Crystal  Functional  Band offset VBM(first layer) − VBM(second layer) [eV]  Calculated energy gap of the first layer [eV]  Calculated energy gap of the second layer [eV]
Ba0.5Pb0.5Hf0.5Ti0.5O3/BaSn0.5Hf0.5O3 heterostructure, pseudomorphic on Ba0.5Pb0.5Hf0.5Ti0.5O3(001)  a dielectric-dependent hybrid + SOC  0.980  3.59  6.88